DFT results

- a-HfO2 with F coverage of 6.7 nm⁻², N atom (bonded to 2 H and N, and to Hf of the surface; one of 2 alike) of intact adsorbed N2H4, surface concentration Γ = 0.84 nm⁻²: HSE06 ΔSCF on r2SCAN+rVV10 geometries (remark: not checked against measurements; one small patch, and a learned potential made the glass; the surface is metastable, as it has a lower form; a bond of the surface opens) N 1s XPS chemical shift referenced to the N atom bonded to N and 2 H in the free N2H4 molecule 1.56 eV
- clean β-Si3N4(10-10) surface, N atom (in C6H17HfN3; bonded to 2 C and Hf, and to Si of the surface) of reacted Hf(NMe2)4 (split into C6H17HfN3 (on N and Si), H (on N) and C2H6N (on Si)), surface concentration Γ = 0.76 nm⁻²: HSE06 ΔSCF on r2SCAN+rVV10 geometries (remark: not checked against measurements; other products may be lower) N 1s binding energy shift relative to N bonded to 2 C and one Hf in gas-phase TDMAH 2.90 eV
- wurtzite GaN (space group P63mc), Cd on Ga's site next to Sc on Ga's site, charge -1, atom: N with 2 Ga at 1.88 to 1.89 Å, 1 Sc at 2.01 Å and 1 Cd at 2.18 Å, 2.0 Å from the defect: HSE06 ΔSCF on r2SCAN geometries (remark: such values missed their lab check) N 1s core-level binding energy shift from the defect-free crystal -1.33 eV
- hydroxylated wurtzite ZnO(0001) surface with 5.6 OH per nm² in bridge sites, N atom (in C6H16NSi; bonded to 2 C and Si) of reacted SiH3(NiPr2) (split into C6H16NSi (on O) and H (on Zn)), surface concentration Γ = 0.92 nm⁻²: PBEsol ΔSCF on r2SCAN+rVV10 geometries (remark: not checked against measurements; the slab has an unscreened polarization field; other products may be lower) ΔBE(N 1s) vs. N bonded to 2 C and Si in SiH3(NiPr2)(g) -2.07 eV
- α-cristobalite SiO2(101) with 4.9 single silanols per nm², N atom (in a molecule with no bond to the surface; bonded to 2 H and C; accepting an H bond from O, donating an H bond to O) of intact adsorbed tBuNH2, coverage 0.61 per nm²: PBEsol ΔSCF on r2SCAN+rVV10 geometries (remark: not checked against measurements) core-level N 1s binding-energy shift (relative to N bonded to 2 H and C in gaseous tBuNH2) 0.45 eV
- beta-Ga2O3 (space group C2/m), N on O's site next to S on O's site, charge -1, on the O site with 4 Ga at 1.87 to 2.07 Å and the O site with 3 Ga at 1.84 to 1.94 Å, atom: N with 4 Ga at 1.85 to 1.99 Å, part of the defect: PBEsol ΔSCF on r2SCAN geometries (remark: such values missed their lab check) N 1s binding energy minus that of nitrogen substituting for oxygen in charge state -1 0.03 eV
- Si3N4 on the polar faces of Al0.25Ga0.75N, N atom (bonded to 3 Si at 1.70 to 1.77 Å; 5.2 Å from the defect's centre; 4.0 Å into the amorphous Si3N4 from the interface at the metal face (0001) of Al0.25Ga0.75N) at an N vacancy (charge -1; 1.2 Å into the amorphous Si3N4 from the interface at the metal face (0001) of Al0.25Ga0.75N) in a stack: r2SCAN ΔSCF on HSE06 geometries (remark: atoms' shifts narrowly missed their lab check; one small model of the interface; includes this model's interface dipole) ΔBE(N 1s) vs. the interior average of defect-free Al0.25Ga0.75N -0.17 eV
- Al0.25Ga0.75N/GaN(0001) with the Al0.25Ga0.75N coherently strained to the substrate, N atom (bonded to 4 Ga at 1.91 to 1.97 Å; 2.4 Å from the defect's centre; 4.3 Å into the GaN from the interface at the Ga face (0001) of GaN) at interstitial H (charge -1; 2.9 Å into the GaN from the interface at the Ga face (0001) of GaN) in a stack: HSE06 ΔSCF (remark: atoms' shifts narrowly missed their lab check; one small model of the interface; the alloy is an ordered stand-in) ΔBE(N 1s) vs. the interior average of defect-free GaN -0.79 eV